DFT results

amorphous In-Ga-Zn-O (In:Ga:Zn = 3:1:2), O atom (bonded to 3 In and 1 Zn; 3.46 Å from the defect) at an O vacancy holding one H (charge +1; as H on metal; the missing O was bonded to 4 In; nearest metals In at 2.0 Å, In at 2.3 Å, In at 2.4 Å, In at 2.4 Å and In at 3.4 Å) | LAK on r2SCAN geometries (remark: such values missed their lab check; a learned potential made the glass; the structure isn't a minimum in HSE06; includes a lasting rearrangement of the glass) | C_Q (e²qQ/h) of ¹⁷O: -1.13 MHz
amorphous In-Ga-Zn-O (In:Ga:Zn = 4:2:3), O atom (bonded to 2 In and 1 Ga; 2.96 Å from the defect) at an O vacancy holding one H (charge -1; as H on metal; the missing O was bonded to 1 In, 1 Ga and 1 Zn; nearest metals Zn at 1.8 Å, In at 1.8 Å, In at 2.8 Å, In at 2.9 Å and Ga at 3.1 Å) | HSE06 on r2SCAN geometries (remark: such values missed their lab check; a learned potential made the glass; metals trap two of the electrons, and in HSE06 such forms are almost never as stable as charge +1) | C_Q (e²qQ/h) of ¹⁷O: 5.89 MHz
InGaZnO4 in the amorphous phase, O atom (bonded to 1 In and 2 Zn; 3.27 Å from the defect) at interstitial H (charge -1; as a hydroxyl; nearest metals Zn at 2.4 Å, Zn at 2.4 Å, Zn at 2.5 Å, In at 2.7 Å and Ga at 2.8 Å) | r2SCAN (remark: such values missed their lab check; a learned potential made the glass; metals trap two of the electrons, and in HSE06 such forms are almost never as stable as charge +1; includes a lasting rearrangement of the glass) | C_Q (e²qQ/h) of ¹⁷O: 5.20 MHz | ηQ: 0.56
amorphous In-Ga-Zn oxide (In:Ga:Zn = 1:4:1), O atom (bonded to 1 In and 2 Ga at 1.87 to 2.18 Å), defect-free, quenched sample 1 | r2SCAN with semicore states (remark: such values missed their lab check; a learned potential made the glass) | C_Q (e²qQ/h) of ¹⁷O: 5.91 MHz
Ga2O3 in the amorphous phase, O atom (bonded to 3 Ga; 2.76 Å from the defect) at an O vacancy holding one H (charge +1; as H on metal; the missing O was bonded to 3 Ga; nearest metals Ga at 1.7 Å, Ga at 2.0 Å, Ga at 2.0 Å, Ga at 2.9 Å and Ga at 3.1 Å) | HSE06 on r2SCAN geometries (remark: such values missed their lab check; a learned potential made the glass) | C_Q (e²qQ/h) of ¹⁷O: 3.61 MHz
amorphous In-Ga-Zn-O (In:Ga:Zn = 1:2:1), O atom (bonded to 3 Ga; 2.56 Å from the defect) at interstitial H (charge +1; as a hydroxyl; nearest metals Ga at 2.4 Å, Ga at 2.4 Å, Ga at 2.7 Å, Ga at 2.8 Å and Ga at 3.2 Å) | HSE06 on r2SCAN geometries (remark: such values missed their lab check; a learned potential made the glass; includes a lasting rearrangement of the glass) | C_Q (e²qQ/h) of ¹⁷O: 5.02 MHz
amorphous In-Ga-Zn oxide (In:Ga:Zn = 4:1:1), O atom (bonded to 3 In at 2.07 to 2.10 Å), defect-free, quenched sample 1 | r2SCAN with semicore states (remark: such values missed their lab check; a learned potential made the glass) | C_Q (e²qQ/h) of ¹⁷O: 5.44 MHz
amorphous In-Ga-Zn-O (In:Ga:Zn = 2:2:1), O atom (neighbours Ga at 1.84 Å (which has 4 O), Zn at 1.88 Å (4 O), In at 2.13 Å (5 O); 3.94 Å from the defect) at interstitial H (charge -1; as H on metal; nearest metals Zn at 1.7 Å, Ga at 1.7 Å, Ga at 3.1 Å, Ga at 3.4 Å and Zn at 3.5 Å) | HSE06 on r2SCAN geometries (remark: such values missed their lab check; a learned potential made the glass; usually not the lowest form at this charge) | C_Q (e²qQ/h) of ¹⁷O: 3.86 MHz | ηQ: 0.43
a-GaZnO (Ga:Zn = 1:2), O atom (bonded to 1 Ga and 3 Zn; 2.92 Å from the defect) at an O vacancy (charge 0; the missing O was bonded to 4 Zn; nearest metals Zn at 1.5 Å, Zn at 1.5 Å, Zn at 1.8 Å, Ga at 2.9 Å and Zn at 3.0 Å) | HSE06 on r2SCAN geometries (remark: such values missed their lab check; a learned potential made the glass) | C_Q (e²qQ/h) of ¹⁷O: 2.73 MHz
a-InGaO (In:Ga = 3:1), O atom (bonded to 4 In at 2.08 to 2.60 Å), defect-free, quenched sample 3 | HSE06 on r2SCAN geometries (remark: such values missed their lab check; a learned potential made the glass) | C_Q (e²qQ/h) of ¹⁷O: 3.00 MHz
amorphous In-Ga-Zn-O (In:Ga:Zn = 3:1:1), O atom (bonded to 2 In and 1 Ga; 2.34 Å from the defect) at interstitial H (charge -1; as H on metal; nearest metals Ga at 1.6 Å, Ga at 2.1 Å, Ga at 3.1 Å, In at 3.2 Å and In at 3.2 Å) | r2SCAN (remark: such values missed their lab check; a learned potential made the glass; usually not the lowest form at this charge) | C_Q (e²qQ/h) of ¹⁷O: 5.78 MHz | ηQ: 0.50
a-InZnO (In:Zn = 1:3), O atom (bonded to 2 In and 2 Zn; 3.41 Å from the defect) at an O vacancy (charge 0; the missing O was bonded to 1 In and 3 Zn; nearest metals Zn at 1.7 Å, Zn at 1.9 Å, In at 2.2 Å, Zn at 2.4 Å and Zn at 3.1 Å) | r2SCAN (remark: such values missed their lab check; a learned potential made the glass; it may ionize in a larger cell) | C_Q (e²qQ/h) of ¹⁷O: 0.85 MHz | ηQ: 0.71
amorphous In-Zn oxide (In:Zn = 1:1), O atom (bonded to 4 In at 2.11 to 2.18 Å), defect-free, quenched sample 2 | LAK on r2SCAN geometries (remark: such values missed their lab check; a learned potential made the glass; the sign means little, as η is near 1) | C_Q (e²qQ/h) of ¹⁷O: -1.39 MHz
a-InGaO (In:Ga = 1:5), O atom (bonded to 2 In and 1 Ga; 3.59 Å from the defect) at interstitial H (charge -1; as a hydroxyl; nearest metals Ga at 2.5 Å, Ga at 2.5 Å, Ga at 2.7 Å, Ga at 3.0 Å and Ga at 3.1 Å) | HSE06 on r2SCAN geometries (remark: such values missed their lab check; a learned potential made the glass; metals trap two of the electrons, and in HSE06 such forms are almost never as stable as charge +1; includes a lasting rearrangement of the glass) | C_Q (e²qQ/h) of ¹⁷O: 4.96 MHz
a-InGaO (In:Ga = 1:1), O atom (bonded to 1 In and 3 Ga; 2.46 Å from the defect) at an O vacancy (charge 0; the missing O was bonded to 1 In and 2 Ga; nearest metals Ga at 1.5 Å, Ga at 1.6 Å, In at 2.3 Å, In at 3.5 Å and Ga at 3.6 Å) | r2SCAN (remark: such values missed their lab check; a learned potential made the glass; includes a lasting rearrangement of the glass) | C_Q (e²qQ/h) of ¹⁷O: 3.00 MHz | ηQ: 0.43
a-GaZnO (Ga:Zn = 5:1), O atom (neighbours Ga at 1.82 Å (which has 4 O), Ga at 1.87 Å (4 O), Zn at 1.93 Å (4 O); 3.18 Å from the defect) at an O vacancy holding two H (charge 0; as two H on metals; the missing O was bonded to 3 Ga; nearest metals Ga at 1.6 Å, Ga at 2.0 Å, Ga at 2.1 Å, Ga at 3.5 Å and Ga at 3.5 Å) | LAK on r2SCAN geometries (remark: such values missed their lab check; a learned potential made the glass) | C_Q (e²qQ/h) of ¹⁷O: 5.52 MHz | ηQ: 0.31
amorphous In2O3, O atom (bonded to 4 In; 3.07 Å from the defect) at interstitial H (charge -1; as H on metal; nearest metals In at 1.8 Å, In at 2.0 Å, In at 2.8 Å, In at 3.2 Å and In at 3.3 Å) | r2SCAN (remark: such values missed their lab check; a learned potential made the glass; usually not the lowest form at this charge) | C_Q (e²qQ/h) of ¹⁷O: 3.11 MHz | ηQ: 0.67
amorphous In-Ga-Zn-O (In:Ga:Zn = 1:3:2), O atom (bonded to 2 Ga and 1 Zn; 2.53 Å from the defect) at an O vacancy holding one H (charge -1; as H on metal; the missing O was bonded to 3 Ga; nearest metals Ga at 1.6 Å, Ga at 1.8 Å, Ga at 2.1 Å, Ga at 3.4 Å and Ga at 3.6 Å) | LAK on r2SCAN geometries (remark: such values missed their lab check; a learned potential made the glass; metals trap two of the electrons, and in HSE06 such forms are almost never as stable as charge +1) | C_Q (e²qQ/h) of ¹⁷O: 5.88 MHz
amorphous In-Ga-Zn-O (In:Ga:Zn = 2:1:1), O atom (bonded to 3 In and 1 Zn; 4.00 Å from the defect) at interstitial H (charge +1; as a hydroxyl; nearest metals Zn at 2.4 Å, Ga at 2.5 Å, In at 2.6 Å, In at 2.7 Å and In at 2.7 Å) | LAK on r2SCAN geometries (remark: such values missed their lab check; a learned potential made the glass) | C_Q (e²qQ/h) of ¹⁷O: 1.74 MHz
amorphous In-Ga-Zn oxide (In:Ga:Zn = 5:1:6), O atom (bonded to 1 In, 1 Ga and 2 Zn at 1.92 to 2.15 Å), defect-free, quenched sample 2 | HSE06 on r2SCAN geometries (remark: such values missed their lab check; a learned potential made the glass) | C_Q (e²qQ/h) of ¹⁷O: -2.00 MHz
a-InZnO (In:Zn = 1:5), O atom (bonded to 1 In and 3 Zn at 1.89 to 2.41 Å), defect-free, quenched sample 2 | HSE06 on r2SCAN geometries (remark: such values missed their lab check; a learned potential made the glass) | C_Q (e²qQ/h) of ¹⁷O: 3.97 MHz
amorphous In-Ga-Zn-O (In:Ga:Zn = 10:1:1), O atom (bonded to 4 In; 3.86 Å from the defect) at an O vacancy holding one H (charge +1; as H on metal; the missing O was bonded to 3 In and 1 Zn; nearest metals In at 2.1 Å, In at 2.2 Å, Zn at 2.4 Å, In at 2.8 Å and In at 3.4 Å) | r2SCAN (remark: such values missed their lab check; a learned potential made the glass) | C_Q (e²qQ/h) of ¹⁷O: 1.73 MHz | ηQ: 0.41
amorphous In-Ga-Zn-O (In:Ga:Zn = 1:1:2), O atom (bonded to 1 In, 1 Ga and 1 Zn; 3.89 Å from the defect) at an O vacancy (charge +2; the missing O was bonded to 2 Ga and 1 Zn; nearest metals Ga at 2.1 Å, Zn at 2.4 Å, Zn at 3.1 Å, Ga at 3.2 Å and Zn at 3.5 Å) | r2SCAN (remark: such values missed their lab check; a learned potential made the glass) | C_Q (e²qQ/h) of ¹⁷O: 3.88 MHz | ηQ: 0.57
amorphous In-Ga-Zn-O (In:Ga:Zn = 2:1:2), O atom (bonded to 2 In, 1 Ga and 1 Zn at 1.88 to 2.37 Å), defect-free, quenched sample 4 | r2SCAN (remark: such values missed their lab check; a learned potential made the glass) | C_Q (e²qQ/h) of ¹⁷O: 2.37 MHz | ηQ: 0.85
amorphous In-Ga-Zn-O (In:Ga:Zn = 2:1:3), O atom (neighbours Ga at 1.90 Å (which has 5 O), Zn at 2.09 Å (5 O), In at 2.10 Å (5 O), Zn at 2.12 Å (4 O); 3.79 Å from the defect) at interstitial H (charge -1; as H on metal; nearest metals Zn at 1.6 Å, Zn at 1.9 Å, Zn at 2.8 Å, Zn at 3.0 Å and In at 3.1 Å) | r2SCAN (remark: such values missed their lab check; a learned potential made the glass; the structure isn't a minimum in HSE06; usually not the lowest form at this charge) | C_Q (e²qQ/h) of ¹⁷O: 2.31 MHz | ηQ: 0.29
a-InGaO (In:Ga = 2:1), O atom (bonded to 2 In and 1 Ga; 3.61 Å from the defect) at an O vacancy holding one H (charge +1; as H on metal; the missing O was bonded to 1 In and 2 Ga; nearest metals Ga at 2.1 Å, Ga at 2.5 Å, In at 3.1 Å, Ga at 3.2 Å and Ga at 3.6 Å) | r2SCAN (remark: such values missed their lab check; a learned potential made the glass) | C_Q (e²qQ/h) of ¹⁷O: 5.93 MHz | ηQ: 0.19
a-InZnO (In:Zn = 5:1), O atom (bonded to 2 In and 1 Zn; 2.72 Å from the defect) at interstitial H (charge -1; as H on metal; nearest metals Zn at 1.6 Å, In at 1.9 Å, In at 2.9 Å, Zn at 3.1 Å and In at 3.5 Å) | HSE06 on r2SCAN geometries (remark: such values missed their lab check; a learned potential made the glass; usually not the lowest form at this charge) | C_Q (e²qQ/h) of ¹⁷O: 5.50 MHz
amorphous In-Zn oxide (In:Zn = 1:2), O atom (bonded to 3 In and 1 Zn; 3.12 Å from the defect) at an O vacancy holding one H (charge +1; as H on metal; the missing O was bonded to 2 In and 2 Zn; nearest metals Zn at 1.9 Å, In at 2.1 Å, In at 2.3 Å, Zn at 2.9 Å and Zn at 3.5 Å) | HSE06 on r2SCAN geometries (remark: such values missed their lab check; a learned potential made the glass) | C_Q (e²qQ/h) of ¹⁷O: 2.25 MHz